Simulation summary

When Fe8Ag in I4/mmm is calculated with r2SCAN (remark: doubtful: it includes the strain energy of another functional's geometry), the ΔHf is 0.14 eV per atom.
We ran r2SCAN on PbCd₂SeTe₂ in P3m1 and found that its ΔHf is -0.49 eV per atom.
We ran PBEsol on NbFe₂ in Fd3̄m (FM ordering) and found that its ΔHf is -0.19 eV per atom. As measured, NbFe2 (P63/mmc) has a formation enthalpy of -61.505 kJ/mol (298 K).
When ordered Cd₀.₄Zn₀.₆Se₀.₆Te₀.₄ in R3m is calculated with PET-OMAD-S (machine-learned potential), the ΔHf is -0.49 eV per atom.
We ran SCAN+rVV10 on CuFeBr₂I₂ in P1 (remark: doubtful: it includes the strain energy of another functional's geometry) and found that its ΔHf is -0.64 eV per atom.
When Ga₇P₆Sb in Cm is calculated with PET-OMAD-S (machine-learned potential), the ΔHf is -0.34 eV per atom.
When ordered Al₀.₅In₀.₅S in R3̄m is calculated with RPA@r²SCAN, the ΔHf is -1.03 eV per atom.
When BaIn₂SnO₆ in R3̄ is calculated with r2SCAN, the ΔHf is -2.12 eV per atom.
When Cs₂TiF₂Cl₄ in C2/m is calculated with LDA, the ΔHf is -2.68 eV per atom.
We ran LAK on ordered Hf₀.₅Ti₀.₅SiO₄ in I4̄m2 and found that its ΔHf is -3.32 eV per atom.
When Pt₅Ga₃ in Pbam is calculated with HSE06, the ΔHf is -0.75 eV per atom.
We ran RPA@r²SCAN on Ba2TeSe2 in I4/mmm and found that its ΔHf is -1.85 eV per atom.